When L12 LaPd3 (space group Pm-3m) is calculated with PET-OMAD-S (machine-learned potential), the Poisson's ratio (Hill average) is 0.290, the longitudinal speed of sound in a polycrystal is 5.987 km/s, the transverse speed of sound in a polycrystal is 3.254 km/s and the elastic Debye temperature is 415.5 K.
When calcium carbide-I (space group I4/mmm, No. 139) (+3% uniaxial deformation along [110], cell otherwise fixed) is calculated with r²SCAN, the energy relative to the unstrained cell is 4.310 meV/atom and the uniaxial stress, positive in tension is 2.855 GPa.